Computed values

| Compound | Case | Method | Remark | Result |
|---|---|---|---|---|
| O_i in amorphous InGaZnO4 | at a site where it rests at charge 0 as a peroxide ion, with O bonded to Ga at 1.87 Å, Zn at 2.24 Å, and O bonded to Zn at 2.02 Å, Zn at 2.17 Å, In at 2.31 Å | r2SCAN | a learned potential made the glass; not checked against measurements, and a related check on crystals missed; a single hole may be bound too weakly; one site in one model; includes a lasting rearrangement of the glass | charge-state transition level (0/-) under the CBM 0.80 eV; charge-state transition level (0/-) referenced to the VBM 0.74 eV |
| substitutional fluorine impurity (F_O) in an amorphous oxide of In and Ga in the atomic ratio 1:5 | O site, d(Ga–O) = 1.84, 1.84, 1.92 Å in the defect-free cell | DD-PBE0 | a learned potential made the glass; not checked against measurements; one site in one model; one of its charges may have a lower form; it settled at another place or with other bonds; includes a lasting rearrangement of the glass | charge-state transition level (+/-) under the CBM -0.09 eV |
| substitutional fluorine impurity (F_O) in an amorphous oxide of Ga and Zn in the atomic ratio 5:1 | O site, d(Ga–O) = 1.85, 1.85, 1.89 Å in the defect-free cell | r2SCAN | a learned potential made the glass; not checked against measurements; one site in one model; one of its charges may have a lower form; the ion has left its site, so it's more like an interstitial near a neutral vacancy; it settled at another place or with other bonds | charge-state transition level (+/-) under the CBM -0.13 eV |
| interstitial H in amorphous In-Hf oxide (In:Hf = 5:1) | 155-atom sample no. 3 | HSE06 | a learned potential made the glass; not checked against measurements; the RPA puts such levels lower in energy | thermodynamic transition level (+1/-1) below EC (most favorable site per charge state, only hydride configurations at q = -1) -0.85 eV; (+1/-1) charge transition level below the conduction band minimum, between the most stable site of each charge state -0.70 eV |